DFT results

PBEsol on HSE06 geometries gives Ca on Hf's site next to N on O's site in monoclinic HfO2 [P21/c] (charge +1, spin 1, on the O site with 3 Hf at a mean 2.08 Å, about C1 symmetry, nucleus: Hf with 7 O at 2.06 to 2.30 Å and 1 N at 2.93 Å, 2.93 Å from the atom with the most spin) (remark: the isotropic part lacks core polarization) an isotropic ¹⁷⁷Hf hyperfine coupling a of 9.35 MHz and an axial ¹⁷⁷Hf hyperfine coupling b (A∥ = a + 2b) of 1.04 MHz.